Calculated properties

Calculations on Ru2CuAl in P4/mmm with mBEEF yield an E_form of -0.2 eV/atom. Calculations on PdSe2Br6 in P-1, No. 2 with r²SCAN+D3(BJ) yield a Voigt–Reuss–Hill shear modulus of 4.21 GPa, a modulus of elasticity (Hill average) of 11.32 GPa and a Poisson's ratio (Voigt–Reuss–Hill average) of 0.346. Calculations on Pd10CdGaAs2 in Pmmm, No. 47 with PET-OMAD-S (machine-learned potential) (remark: without LO-TO splitting) yield a highest-frequency Γ mode without LO–TO splitting of 251 cm⁻¹. Calculations on PtCoNi14 in Amm2, No. 38 with MACE-MPA-0 (machine-learned potential) yield a bulk modulus B of 214 GPa. With DFT (PBEsol), we obtain for HgGeTe in Pmn21, No. 31 a density of 7.808 g/cm3, an average nearest-neighbor distance of 2.833 Å, a lattice parameter a of 4.117 Å, a lattice parameter b of 7.014 Å, a lattice parameter c of 5.905 Å and an average of the 3 shortest interatomic distances from the Te site of 2.802 Å. Calculations on CoRh2Se4 in C2/m, No. 12 with DFT (r2SCAN) yield a density of states N(E) averaged over approximately E_F ± 0.2 eV of 0.387 states/eV per atom, a spin polarization around the Fermi energy of -1.38 % and a largest on-site spin moment of 1.569 μ_B. With PET-MAD-S 1.6 (machine-learned potential), we obtain for Li2Pb2Se3 in C2/m, No. 12 (on the lattice of Li2Sn2Se3) a bulk modulus B of 30 GPa. Calculations on CeCuCd in P-62m, No. 189 with HSE12s yield a density of states N(E) averaged over approximately E_F ± 0.2 eV of 0.681 states/eV per atom, a spin polarization around the Fermi energy of 16.86 % and a largest on-site spin moment of 1.063 μ_B. With DFT (r2SCAN), we obtain for LaIrSiP in P4/nmm, No. 129 a second-order elastic constant C33 of 181.3 GPa, a second-order elastic constant C44 of 47.76 GPa, a Poisson's ratio (Voigt–Reuss–Hill average) of 0.251, an aggregate compressional wave velocity V_P of 5.052 km s⁻¹, a polycrystalline shear wave velocity of 2.912 km s⁻¹ and a Debye temperature from elastic constants of 354.5 K. Calculations on CdPbTeO6 in P312 (on the lattice of MnPbTeO6) with DFT (PBEsol) yield a computed band gap of 0.0 eV. Calculations on ZrIrCo4 in F-43m, No. 216 with PBEsol+SOC yield a density of states N(E) averaged over approximately E_F ± 0.2 eV of 1.276 states/eV per atom, a largest on-site spin moment of 1.427 μ_B and a largest magnitude of the atomic orbital moment μ_L of 0.101 μ_B. Calculations on TaPtCoZn in F-43m, No. 216 with BLYP (remark: not the ground state) yield a density of states N(E) averaged over approximately E_F ± 0.2 eV of 0.837 states/eV per atom, an average band velocity magnitude at E_F of 2.566 10⁵ m/s, a spin polarization around the Fermi energy of -18.20 % and a largest on-site spin moment of 1.138 μ_B. With hybrid DFT (HSE06), we obtain for Hf3Zr3CoSb2 in P-62m, No. 189 a density of states N(E) averaged over approximately E_F ± 0.2 eV of 0.487 states/eV per atom. Calculations on LiCu2SbS4 in I-42m, No. 121 with hybrid DFT (HSE06) yield a computed minimum direct energy gap of 1.276 eV. Calculations on PtZr3S6Se2 in R-3m, No. 166 with r²SCANh yield a computed minimum direct energy gap of 1.196 eV. Calculations on GeSnS2Te2 in P-3m1, No. 164 with vdW-DF2 yield a density of states N(E) averaged over approximately E_F ± 0.2 eV of 0.658 states/eV per atom. With SevenNet-0 (machine-learned potential), we obtain for NaReF6 in Fm-3m an atomic volume of 19 A^3/atom. Calculations on TaPt3 in Pmmn with DFT (r2SCAN) yield an E_form of -0.8 eV/atom. Calculations on Zr3TiSe in Pm-3m, No. 221 with hybrid DFT (HSE06) (remark: doubtful: it includes the strain energy of another functional's geometry) yield an E_form of 0.0 eV/atom. Calculations on LiYTi2O6 in R3, No. 146 (-0.5% uniaxial strain along [11-20]) with DFT (PBEsol) (remark: doubtful) yield an electron effective mass m* of 2.19 m0. With MACE-MPA-0 (machine-learned potential), we obtain for AgNi2AlTe4 in I-42m, No. 121 a second-order elastic constant C44 of 22.30 GPa, a Poisson's ratio (Voigt–Reuss–Hill average) of 0.358, an aggregate compressional wave velocity V_P of 3.692 km s⁻¹, a polycrystalline shear wave velocity of 1.737 km s⁻¹ and a Debye temperature from elastic constants of 193.3 K. Calculations on CdMg3Se4 in Pmm2, No. 25 with HLE17 yield a median energy of optical transitions of 6.857 eV. Calculations on Hf5NbCo4 in P4/mmm, No. 123 with DFT (r2SCAN) yield a net magnetization of 0.4 μB/atom. With DFT (PBEsol), we obtain for SbTl3 in Pm-3m an atomic volume of 29 A^3/atom.